Calculated properties

formula  space group  system  method  electronic density of states near the Fermi level (within about 0.4 eV) [states/eV per atom]
Zr₂IrP  P-1  Nb_Zr (next to 3 Ir and 4 P), 1 in every 16 substituted  HSE12s  0.504